At the r2SCAN+D4 level, orthorhombic Zn$_{3}$Te$_{2}$I$_{2}$ (space group Pmc2$_{1}$, orthorhombic) shows a heat of formation of -0.6 eV atom⁻¹.

At the r2SCAN meta-GGA level, Ba2AgH4 (space group I4/mmm) shows a volume of 18 A^3/atom.

According to phonons alone in r2SCAN, at 300 K, Rb2Au2Cd (space group Immm) has a mean free path of conduction electrons at room temperature with the r2SCAN meta-GGA of 10.6 nm.

According to HSE06 hybrid DFT, monoclinic Ra$_{2}$PbB$_{2}$O$_{6}$ (space group C2/m, monoclinic) has a theoretical VBM–CBM gap of 4.0 eV.

At the r2SCAN+rVV10 level, Ba2CdZnS4 (space group Cm) shows a theoretical VBM–CBM gap of 2.4 eV.

According to DFT-LDA, rhombohedral BiO (bismuth(II) oxide) (space group R$\bar{3}$m, rhombohedral) has a volume of 19 A^3/atom.

According to r2SCAN meta-GGA, cubic Ca$_{3}$AsCl$_{3}$ (space group Pm$\bar{3}$m, cubic) has a heat of formation of -2.3 eV atom⁻¹.

At the r2SCAN meta-GGA level, YP2O6F (space group I212121) shows a net spin moment of 0.0 μB/atom.

At the HSE06 hybrid DFT level, rhombohedral CaZr(BO$_{3}$)$_{2}$ (calcium zirconium borate) (space group R$\bar{3}$, rhombohedral) shows a theoretical smallest direct band-gap energy E$_{g}$,dir of 6.32 eV.

At the PBEsol, from the optical spectrum level, trigonal Nb$_{8}$TiC$_{8}$ (space group P$\bar{3}$1m, trigonal) (wavelength: 633, thickness: 10) shows a Drude plasma frequency of 2.92 eV.

According to r2SCAN meta-GGA, LuMn2Al (space group I4/mmm) has a heat of formation of -0.2 eV atom⁻¹.

At the r2SCAN+rVV10 level, hexagonal GeSb2Te4 (space group R-3m) shows a net spin moment of 0.0 μB/atom.